Relaxed structures from a DFT study of interstitial Zn at the 90° Shockley partial in Si (Fd-3m)

They can include metastable forms and reference structures, such as a clean host or a free molecule. Learned potentials proposed many of the starting structures, and made any amorphous part.

The defect in the dipole's cell (Si576Zn, charge +1, net moment 1 μB), relaxed in r2SCAN:
577
Lattice="18.8433 -18.9121 -0.0004 21.0148 18.9121 -0.0003 0 0 15.3992" pbc="T T T"
Si 16.481 -12.979 0.034
Si 23.092 -12.995 0.045
Si 18.692 -12.197 0.033
Si 25.264 -12.16 0.041
Si 11.941 -9.837 0.024
Si 7.476 -6.654 0.046
Si 9.706 -5.785 0.044
Si 30.778 3.404 0.033
Si 30.745 5.816 0.027
Si 32.975 6.679 0.034
Si 26.268 9.039 0.007
Si 21.791 9.845 0
Si 28.501 9.86 0.026
Si 15.17 12.176 0.018
Si 21.757 12.206 0.031
Si 17.349 12.995 0.023
Si 23.972 12.992 0.042
Si 21.019 -16.156 0.091
Si 16.594 -15.337 0.066
Si 9.693 -3.37 0.067
Si 31.812 -2.91 0.066
Si 5.069 -2.752 0.101
Si 38.016 -0.392 0.127
Si 35.793 0.423 0.142
Si 35.406 2.774 0.063
Si 8.654 2.897 0.13
Si 4.351 3.564 0.098
Si 17.256 15.344 0.063
Si 23.874 15.353 0.08
Si 19.433 16.155 0.073
Si 2.487 0.398 0.175
Si 4.743 -0.396 0.253
Si 31.487 -0.614 0.395
Si 9.091 0.618 0.534
Si 29.274 -0.626 1.386
Si 11.357 0.631 1.432
Si 15.735 -0.392 1.7
Si 19.871 -3.558 1.845
Si 26.426 -3.571 1.838
Si 13.144 -3.469 1.828
Si 28.647 -2.864 1.786
Si 22.105 -2.776 1.845
Si 15.442 -2.737 1.829
Si 22.415 -0.442 1.849
Si 17.996 0.397 1.772
Si 18.288 2.745 1.828
Si 11.78 2.912 1.79
Si 20.529 3.546 1.847
Si 13.993 3.604 1.81
Si 14.055 5.943 1.847
Si 15.307 -9.825 1.924
Si 21.952 -9.847 1.924
Si 28.524 -9.796 1.871
Si 17.535 -9.053 1.918
Si 24.149 -9.04 1.916
Si 30.728 -6.758 1.864
Si 17.553 -6.693 1.881
Si 24.163 -6.695 1.883
Si 32.917 -5.971 1.95
Si 19.782 -5.914 1.878
Si 26.372 -5.916 1.862
Si 13.087 -5.848 1.88
Si 24.757 0.329 1.886
Si 25.022 2.714 1.889
Si 27.358 3.447 1.859
Si 20.637 5.905 1.876
Si 27.384 5.866 1.908
Si 16.261 6.71 1.87
Si 22.873 6.689 1.891
Si 29.637 6.652 1.948
Si 9.693 6.799 1.865
Si 16.282 9.055 1.903
Si 22.905 9.054 1.919
Si 29.623 9.051 1.949
Si 11.901 9.831 1.869
Si 25.137 9.838 1.929
Si 18.48 9.854 1.915
Si 18.444 12.208 1.949
Si 17.712 -16.142 2.006
Si 19.908 -15.351 2.009
Si 13.132 -12.984 1.961
Si 19.798 -12.995 1.967
Si 15.352 -12.192 1.954
Si 21.995 -12.201 1.964
Si 10.829 -9.012 1.951
Si 10.83 -6.611 1.956
Si 6.32 -5.889 1.977
Si 32.86 -3.639 2.006
Si 6.246 -3.516 2.014
Si 35.004 -2.766 1.992
Si 8.466 -2.65 2.028
Si 32.047 2.712 1.965
Si 5.447 2.765 2.034
Si 34.251 3.563 1.979
Si 7.575 3.659 2.042
Si 7.515 5.991 1.972
Si 25.111 12.211 1.961
Si 20.643 12.999 1.96
Si 20.539 15.356 1.999
Si 22.737 16.147 2.013
Si 1.421 -0.404 2.097
Si 34.793 -0.402 2.078
Si 39.03 0.409 2.081
Si 5.81 0.418 2.203
Si 32.596 0.392 2.163
Zn 27.238 0.788 2.207
Si 8.089 -0.312 2.392
Si 12.372 -0.302 3.425
Si 14.664 0.41 3.602
Si 29.369 0.378 3.597
Si 29.614 -3.684 3.748
Si 12.022 -2.644 3.745
Si 19.054 -0.404 3.705
Si 21.301 0.403 3.73
Si 15 2.754 3.726
Si 10.779 3.76 3.74
Si 18.633 -9.854 3.85
Si 25.229 -9.826 3.845
Si 20.845 -9.073 3.845
Si 14.193 -9.025 3.847
Si 27.427 -9.048 3.797
Si 14.204 -6.651 3.81
Si 20.854 -6.722 3.81
Si 27.422 -6.726 3.789
Si 29.632 -6.005 3.78
Si 16.454 -5.896 3.802
Si 23.063 -5.942 3.807
Si 23.118 -3.6 3.78
Si 16.54 -3.535 3.761
Si 25.33 -2.88 3.782
Si 18.798 -2.755 3.767
Si 28.665 2.704 3.769
Si 21.612 2.75 3.768
Si 17.223 3.542 3.755
Si 23.881 3.534 3.786
Si 17.328 5.899 3.79
Si 23.985 5.9 3.809
Si 10.785 6.065 3.778
Si 13.001 6.75 3.775
Si 19.544 6.697 3.804
Si 26.239 6.669 3.817
Si 13.001 9.071 3.791
Si 19.575 9.056 3.835
Si 26.266 9.053 3.849
Si 15.198 9.845 3.832
Si 21.791 9.844 3.847
Si 21.019 -16.156 3.944
Si 16.576 -15.348 3.925
Si 16.468 -12.989 3.89
Si 23.092 -12.996 3.895
Si 18.68 -12.21 3.887
Si 25.264 -12.161 3.89
Si 11.96 -9.808 3.876
Si 7.478 -6.655 3.897
Si 9.708 -5.786 3.895
Si 9.695 -3.37 3.917
Si 31.742 -2.81 3.901
Si 35.381 2.767 3.931
Si 30.898 3.521 3.885
Si 4.351 3.564 3.948
Si 30.8 5.893 3.88
Si 33.016 6.723 3.887
Si 28.503 9.858 3.877
Si 15.165 12.18 3.871
Si 21.758 12.205 3.88
Si 17.342 13.004 3.878
Si 23.973 12.991 3.891
Si 17.246 15.357 3.92
Si 23.875 15.352 3.931
Si 19.425 16.16 3.931
Si 5.07 -2.752 3.952
Si 25.739 -0.588 3.986
Si 37.962 -0.393 4.018
Si 2.491 0.399 4.029
Si 8.655 2.897 3.979
Si 31.532 -0.451 4.052
Si 4.746 -0.396 4.104
Si 35.708 0.41 4.059
Si 9.095 0.618 4.383
Si 27.942 -0.634 5.125
Si 11.362 0.631 5.281
Si 28.487 -2.885 5.61
Si 15.732 -0.394 5.555
Si 17.991 0.395 5.628
Si 11.782 2.912 5.639
Si 27.323 3.434 5.65
Si 28.522 -9.797 5.721
Si 30.727 -6.771 5.7
Si 17.547 -6.697 5.735
Si 24.117 -6.746 5.74
Si 26.323 -6.021 5.727
Si 13.084 -5.851 5.732
Si 19.776 -5.915 5.733
Si 26.338 -3.713 5.708
Si 19.864 -3.557 5.703
Si 13.142 -3.471 5.68
Si 22.091 -2.761 5.705
Si 15.44 -2.74 5.681
Si 22.296 -0.406 5.675
Si 24.507 0.396 5.7
Si 18.286 2.743 5.677
Si 24.987 2.719 5.69
Si 20.525 3.545 5.695
Si 13.995 3.602 5.659
Si 27.366 5.832 5.713
Si 14.057 5.941 5.695
Si 20.637 5.904 5.725
Si 16.263 6.708 5.718
Si 22.873 6.69 5.737
Si 9.692 6.799 5.715
Si 11.901 9.822 5.712
Si 13.115 -12.999 5.823
Si 19.789 -13.006 5.819
Si 15.338 -12.203 5.812
Si 21.985 -12.218 5.816
Si 21.933 -9.871 5.776
Si 15.301 -9.834 5.778
Si 17.529 -9.058 5.772
Si 24.126 -9.077 5.77
Si 10.823 -9.02 5.804
Si 10.828 -6.617 5.809
Si 6.322 -5.889 5.827
Si 32.897 -5.941 5.781
Si 32.827 -3.597 5.824
Si 34.976 -2.751 5.846
Si 7.515 5.99 5.822
Si 29.618 6.634 5.796
Si 29.617 9.038 5.803
Si 16.283 9.053 5.75
Si 22.905 9.055 5.767
Si 25.136 9.84 5.777
Si 18.481 9.853 5.762
Si 18.443 12.208 5.797
Si 25.111 12.212 5.811
Si 20.642 12.998 5.809
Si 20.538 15.354 5.849
Si 17.707 -16.148 5.859
Si 19.902 -15.359 5.861
Si 6.248 -3.517 5.864
Si 8.468 -2.65 5.878
Si 1.422 -0.406 5.947
Si 39.031 0.406 5.936
Si 31.998 2.706 5.862
Si 5.448 2.765 5.884
Si 34.22 3.543 5.853
Si 7.576 3.659 5.892
Si 22.736 16.145 5.862
Si 34.573 -0.409 5.976
Si 32.261 0.348 6.113
Si 5.814 0.418 6.053
Si 8.092 -0.312 6.242
Si 12.373 -0.302 7.277
Si 27.764 0.336 7.3
Si 29.593 -3.698 7.547
Si 14.664 0.41 7.456
Si 27.417 -6.756 7.648
Si 29.616 -6.016 7.596
Si 23.151 -3.561 7.634
Si 16.532 -3.543 7.616
Si 18.788 -2.758 7.625
Si 25.361 -2.776 7.611
Si 12.022 -2.644 7.597
Si 19.035 -0.404 7.576
Si 25.549 -0.414 7.609
Si 21.273 0.407 7.607
Si 28.369 2.641 7.603
Si 15 2.754 7.578
Si 21.61 2.752 7.618
Si 17.224 3.541 7.606
Si 23.882 3.536 7.62
Si 10.782 3.76 7.589
Si 17.329 5.897 7.639
Si 10.787 6.065 7.628
Si 13.003 6.749 7.624
Si 26.243 6.654 7.649
Si 13.001 9.071 7.637
Si 16.467 -12.992 7.742
Si 23.09 -13.001 7.747
Si 18.68 -12.209 7.738
Si 25.262 -12.169 7.743
Si 11.931 -9.85 7.728
Si 18.636 -9.851 7.702
Si 25.225 -9.837 7.699
Si 14.17 -9.05 7.699
Si 20.848 -9.064 7.697
Si 27.425 -9.07 7.657
Si 7.478 -6.657 7.746
Si 14.191 -6.67 7.662
Si 20.862 -6.708 7.664
Si 16.443 -5.906 7.655
Si 23.071 -5.914 7.66
Si 9.707 -5.787 7.745
Si 30.722 3.373 7.746
Si 30.719 5.792 7.736
Si 23.983 5.9 7.656
Si 19.545 6.696 7.653
Si 32.954 6.662 7.74
Si 26.266 9.041 7.691
Si 19.575 9.055 7.683
Si 21.792 9.843 7.696
Si 15.196 9.852 7.671
Si 28.5 9.857 7.727
Si 15.158 12.192 7.701
Si 21.758 12.204 7.729
Si 17.338 13.005 7.722
Si 23.974 12.99 7.74
Si 21.018 -16.159 7.793
Si 16.573 -15.351 7.778
Si 9.695 -3.372 7.767
Si 31.738 -2.863 7.768
Si 5.071 -2.753 7.801
Si 37.932 -0.399 7.846
Si 35.378 2.762 7.785
Si 8.657 2.897 7.829
Si 4.35 3.56 7.799
Si 17.237 15.357 7.763
Si 23.876 15.351 7.78
Si 19.417 16.157 7.775
Si 2.493 0.396 7.878
Si 35.663 0.399 7.882
Si 4.748 -0.397 7.953
Si 31.256 -0.586 8.116
Si 9.099 0.619 8.233
Si 28.988 -0.623 9.033
Si 11.365 0.632 9.133
Si 15.727 -0.393 9.414
Si 30.722 -6.763 9.534
Si 26.406 -3.601 9.529
Si 13.14 -3.473 9.531
Si 28.614 -2.895 9.476
Si 15.437 -2.74 9.535
Si 22.334 -0.398 9.532
Si 17.982 0.398 9.494
Si 24.565 0.408 9.543
Si 18.287 2.745 9.531
Si 11.784 2.913 9.49
Si 20.527 3.547 9.547
Si 27.262 3.485 9.537
Si 13.997 3.603 9.511
Si 14.058 5.943 9.546
Si 21.947 -9.854 9.625
Si 15.295 -9.841 9.627
Si 28.525 -9.806 9.576
Si 17.525 -9.06 9.621
Si 24.141 -9.049 9.618
Si 17.547 -6.698 9.586
Si 24.153 -6.708 9.584
Si 32.906 -5.971 9.634
Si 13.081 -5.854 9.582
Si 19.777 -5.911 9.585
Si 26.356 -5.938 9.561
Si 19.872 -3.553 9.554
Si 22.101 -2.75 9.557
Si 24.959 2.744 9.556
Si 20.638 5.905 9.576
Si 27.341 5.862 9.584
Si 16.264 6.71 9.566
Si 22.873 6.691 9.586
Si 9.695 6.792 9.568
Si 16.282 9.056 9.592
Si 22.905 9.054 9.617
Si 11.899 9.828 9.554
Si 25.138 9.833 9.623
Si 18.482 9.851 9.611
Si 18.441 12.206 9.642
Si 17.71 -16.147 9.706
Si 19.906 -15.355 9.709
Si 13.1 -13.015 9.667
Si 19.796 -13 9.668
Si 15.327 -12.21 9.658
Si 21.992 -12.206 9.665
Si 10.817 -9.025 9.653
Si 10.826 -6.621 9.658
Si 6.321 -5.89 9.676
Si 32.84 -3.64 9.676
Si 6.248 -3.518 9.713
Si 34.977 -2.76 9.693
Si 8.467 -2.651 9.727
Si 31.966 2.663 9.693
Si 5.45 2.763 9.733
Si 34.19 3.527 9.692
Si 7.577 3.657 9.742
Si 7.516 5.987 9.673
Si 29.6 6.628 9.65
Si 29.613 9.033 9.652
Si 25.112 12.206 9.658
Si 20.642 12.995 9.657
Si 20.537 15.352 9.694
Si 22.735 16.143 9.709
Si 1.414 -0.408 9.787
Si 34.606 -0.413 9.833
Si 39.017 0.403 9.765
Si 5.819 0.417 9.9
Si 32.316 0.317 9.975
Si 8.095 -0.313 10.089
Si 12.371 -0.302 11.132
Si 28.033 0.316 11.087
Si 14.663 0.412 11.314
Si 29.645 -3.74 11.417
Si 12.02 -2.644 11.447
Si 19.056 -0.402 11.43
Si 25.746 -0.408 11.37
Si 28.409 2.65 11.435
Si 15.002 2.756 11.43
Si 10.781 3.758 11.441
Si 18.641 -9.845 11.549
Si 25.229 -9.83 11.546
Si 20.855 -9.054 11.544
Si 27.424 -9.052 11.5
Si 14.172 -9.048 11.547
Si 14.193 -6.667 11.511
Si 20.878 -6.697 11.51
Si 27.421 -6.731 11.486
Si 29.637 -6.045 11.461
Si 16.446 -5.904 11.505
Si 23.092 -5.896 11.504
Si 16.537 -3.541 11.466
Si 23.188 -3.54 11.474
Si 18.795 -2.754 11.475
Si 25.409 -2.75 11.451
Si 21.303 0.407 11.461
Si 21.606 2.756 11.477
Si 17.227 3.543 11.46
Si 23.868 3.548 11.485
Si 17.33 5.901 11.491
Si 23.976 5.908 11.515
Si 10.787 6.062 11.481
Si 19.549 6.693 11.507
Si 26.23 6.673 11.516
Si 13.001 6.754 11.472
Si 12.999 9.077 11.484
Si 19.577 9.052 11.534
Si 15.2 9.839 11.522
Si 21.795 9.836 11.549
Si 21.024 -16.157 11.639
Si 16.572 -15.349 11.62
Si 16.468 -12.989 11.586
Si 23.094 -12.997 11.595
Si 18.682 -12.204 11.585
Si 25.264 -12.163 11.591
Si 11.934 -9.847 11.576
Si 7.476 -6.657 11.596
Si 9.705 -5.787 11.594
Si 9.693 -3.372 11.617
Si 31.781 -2.894 11.626
Si 5.07 -2.754 11.648
Si 35.375 2.759 11.622
Si 30.74 3.384 11.588
Si 4.354 3.564 11.646
Si 30.729 5.799 11.581
Si 32.96 6.667 11.587
Si 26.261 9.052 11.551
Si 28.498 9.857 11.576
Si 15.167 12.171 11.553
Si 21.759 12.199 11.579
Si 17.343 13 11.571
Si 23.975 12.984 11.589
Si 23.876 15.346 11.627
Si 17.244 15.352 11.608
Si 19.423 16.156 11.622
Si 37.957 -0.397 11.696
Si 2.499 0.398 11.713
Si 35.699 0.401 11.728
Si 8.655 2.896 11.68
Si 4.75 -0.398 11.795
Si 31.348 -0.612 11.981
Si 9.093 0.618 12.084
Si 29.099 -0.62 12.922
Si 11.357 0.631 12.983
Si 28.65 -2.889 13.322
Si 15.739 -0.393 13.266
Si 18.003 0.396 13.348
Si 24.698 0.401 13.336
Si 11.782 2.912 13.34
Si 28.523 -9.795 13.422
Si 30.734 -6.774 13.401
Si 17.557 -6.691 13.433
Si 24.164 -6.697 13.431
Si 13.082 -5.852 13.43
Si 19.79 -5.903 13.43
Si 26.369 -5.924 13.409
Si 26.435 -3.585 13.375
Si 13.141 -3.471 13.38
Si 19.892 -3.545 13.398
Si 15.438 -2.739 13.382
Si 22.129 -2.742 13.396
Si 22.427 -0.396 13.358
Si 18.291 2.745 13.387
Si 24.99 2.743 13.396
Si 20.533 3.541 13.41
Si 27.288 3.48 13.373
Si 13.993 3.608 13.359
Si 14.055 5.949 13.396
Si 20.64 5.901 13.435
Si 27.355 5.859 13.431
Si 16.263 6.711 13.418
Si 9.692 6.8 13.416
Si 16.282 9.055 13.449
Si 11.903 9.821 13.413
Si 17.72 -16.141 13.547
Si 13.111 -13.007 13.513
Si 19.801 -12.994 13.514
Si 15.336 -12.204 13.506
Si 21.997 -12.2 13.512
Si 15.302 -9.834 13.475
Si 21.953 -9.847 13.473
Si 17.533 -9.054 13.469
Si 10.82 -9.021 13.501
Si 24.148 -9.041 13.466
Si 10.826 -6.618 13.507
Si 32.922 -5.991 13.487
Si 6.319 -5.889 13.526
Si 32.877 -3.665 13.528
Si 35.003 -2.764 13.546
Si 31.989 2.671 13.533
Si 34.209 3.535 13.536
Si 7.515 5.99 13.522
Si 29.61 6.634 13.496
Si 22.878 6.681 13.453
Si 22.906 9.048 13.477
Si 29.617 9.038 13.5
Si 25.137 9.833 13.484
Si 18.482 9.851 13.461
Si 18.444 12.204 13.491
Si 25.11 12.207 13.514
Si 20.644 12.994 13.506
Si 20.541 15.35 13.541
Si 19.913 -15.349 13.554
Si 6.245 -3.517 13.563
Si 8.464 -2.65 13.577
Si 1.439 -0.406 13.628
Si 39.059 0.412 13.6
Si 5.448 2.765 13.583
Si 7.575 3.659 13.591
Si 22.739 16.143 13.556
Si 34.667 -0.412 13.681
Si 32.395 0.332 13.81
Si 5.808 0.417 13.751
Si 8.087 -0.313 13.941
Si 12.367 -0.302 14.977
Si 28.117 0.318 14.974
Si 25.803 -0.41 15.242
Si 14.657 0.413 15.155
Si 27.426 -6.724 15.337
Si 29.642 -6.032 15.319
Si 29.655 -3.722 15.278
Si 16.541 -3.538 15.31
Si 23.195 -3.536 15.321
Si 18.802 -2.754 15.316
Si 25.423 -2.75 15.301
Si 12.019 -2.644 15.295
Si 19.1 -0.406 15.275
Si 21.377 0.391 15.301
Si 21.631 2.743 15.334
Si 28.45 2.667 15.278
Si 14.998 2.757 15.277
Si 17.221 3.545 15.307
Si 23.905 3.509 15.345
Si 10.78 3.761 15.289
Si 17.326 5.902 15.341
Si 10.786 6.066 15.328
Si 13.001 6.754 15.327
Si 13 9.077 15.344
Si 18.648 -9.839 15.397
Si 25.231 -9.826 15.394
Si 14.179 -9.041 15.395
Si 20.862 -9.05 15.392
Si 27.426 -9.046 15.35
Si 14.197 -6.662 15.358
Si 20.884 -6.693 15.358
Si 16.45 -5.9 15.351
Si 23.099 -5.892 15.352
Si 23.994 5.882 15.377
Si 26.249 6.649 15.374
Si 19.543 6.699 15.356
Si 19.574 9.057 15.385
Si 15.2 9.842 15.38
